TiPt2Cu in I4/mmm / r2SCAN meta-GGA / Vzz(Pt) 7.54 ×10²¹ V/m² / η of the EFG at Pt 0.00
KAg2SbS4 in I-42m, after r2SCAN+rVV10 structural relaxation / evGW0 / calculated bandgap energy 1.78 eV
VMoAu in C2/m / r2SCAN meta-GGA / Vzz(Au) -11.6 ×10²¹ V/m² / η of the EFG at Au 0.87 / magnitude of e²qQ/h at the Au site 154 MHz / highest-frequency Au NQR line 86.0 MHz
RbCl2F7 in P-1 / r2SCAN shifted to the HSE06 gap / lowest photon energy with direct absorption coefficient α_dir ≥ 10 μm⁻¹ 5.81 eV
double perovskite Sr2CaWO6 in P2_1/c, Nb incorporated on the W sublattice, in the growth regime where the defect forms most readily / r2SCAN with HSE06 band edges / formation energy for EF in the middle of the band gap 0.14 eV
Bi2Sn3Se6 in R-3m, CB electrons / HSE06 + spin-orbit coupling / max. power factor/τ (Seebeck magnitude ≥ 100 μV/K, T = 300 K) 2.3 ×10¹⁰ W/(m K² s) / max. power factor/τ (Seebeck magnitude ≥ 100 μV/K, T = 600 K) 4.5 ×10¹⁰ W/(m K² s)
EuAuP in P6_3/mmc / r2SCAN+U / Curie temperature TC 24 K / magnetic ordering temperature in the mean-field approximation 26 K / θCW 26 K / magnon band width 3.1 meV
Al on AlGaSb2(001) / r2SCAN with HSE06 band edges (remark: this method failed a lab check: a barrier's change between two contacts on one III–V crystal; this method failed a lab check: a barrier's change between two nitrides or other such compounds on Si or Ge) / electron injection barrier 0.54 eV / hole injection barrier 0.31 eV
Mg2IrAl in P6_3/mmc, 193Ir Mössbauer spectrum / r2SCAN meta-GGA / ΔEQ(Ir) -1.35 mm/s / Vzz(Ir) -8.74 ×10²¹ V/m² / η of the EFG at Ir 0.00
MgNi3B2 in P6_422 / r2SCAN + spin-orbit coupling (remark: The undoped crystal's own electrons and holes change the coefficient by 10 μV/K or more up to 10²¹ per cm³ at 300 K, up to 10²¹ at 600 K and up to 10²¹ at 900 K, and the second set's often at heavier doping and lower temperature too. Those values hang on the overlap, and on giving electrons and holes the same relaxation time. r2SCAN can close a real gap) / undoped thermopower S at 900 K with relaxation time inversely proportional to the DOS 8 μV K⁻¹
CaIrAs in P2_13 / r2SCAN meta-GGA / magnitude of e²qQ/h at the Ir site 437 MHz / highest-frequency Ir NQR line 218 MHz
La6CP2 in P2_1/c / r2SCAN+rVV10 / intraband plasma frequency 1.12 eV / rms electron group velocity at EF 1.61 ×10⁵ m/s / ρλ 67.1 ×10⁻¹⁶ Ω m² / lowest Drude plasma frequency 0.97 eV / maximum plasma frequency 1.24 eV / product of resistivity and electron mean free path along the most favourable axis 53.8 ×10⁻¹⁶ Ω m²
Ba2Au6ZnGa in R-3m / r2SCAN meta-GGA / magnitude of e²qQ/h at the Au site 306 MHz / highest-frequency Au NQR line 157 MHz
N-niobium pentoxide in C2/m, vacancy on the O sublattice, 4i site, fractional coordinates 0.3, 0, 0.78, growth regime where this defect forms most readily / r2SCAN with HSE06 band edges (remark: further charges may be stable; By its imaginary polar vibration the perfect crystal would distort at 0 K, and these numbers are for the undistorted form) / formation energy for EF in the middle of the band gap -0.48 eV
CaNiN in P42/mmc / r2SCAN meta-GGA / DOS(EF) 0.048 per eV per atom
I-42d CdSnP2 (100)/I-42d MgSiAs2 (001) junction / r2SCAN+rVV10 with HSE06 band edges (remark: not checked against measurements) / valence band offset (CdSnP2 relative to MgSiAs2) 0.02 eV
SrTiOsO6 in C2 / r2SCAN meta-GGA / electron effective mass mn* (density of states) 7.7 m_e / electron effective density of states (Nc) at 300 K 5.4e+20 cm⁻³ / energy difference from the first conduction band to the next with the same spin 0.36 eV / effective mass (holes) 23 m_e / valence-band density-of-states effective mass 17 m_e / Nv at 300 K 1.8e+21 cm⁻³
BaMg2IrGa in P4/mmm / r2SCAN meta-GGA / calculated bandgap energy 0.00 eV
RbOsNbO6 in Cm / r2SCAN shifted to the HSE06 gap / coefficient of direct absorption for 589 nm light 14 per μm
ThIr3B2 in P6/mmm / r2SCAN meta-GGA / Vzz(Ir) 10.2 ×10²¹ V/m² / η of the EFG at Ir 0.85
Na2CuHgF6 in P2_1/c / r2SCAN+U / Vzz(Hg) -26.6 ×10²¹ V/m² / η of the EFG at Hg 0.40 / magnitude of e²qQ/h at the Hg site 249 MHz / highest-frequency Hg NQR line 128 MHz
LaMgAg in P-62m / r2SCAN meta-GGA / position of the lowest plasmon resonance 10.31 eV
Sc11Nb3O24 in P1, Cl incorporated on the O sublattice, 1a (0.4, 0.37, 0.58), allowed μi giving the lowest defect ΔHf / r2SCAN with HSE06 band edges (remark: further charges may be stable) / formation energy (charge +1, Fermi level at VBM) -1.70 eV
IrSi2 in Cmce / r2SCAN meta-GGA / Vzz(Ir) -4.60 ×10²¹ V/m² / η of the EFG at Ir 0.31 / magnitude of e²qQ/h at the Ir site 90.8 MHz / highest-frequency Ir NQR line 46.1 MHz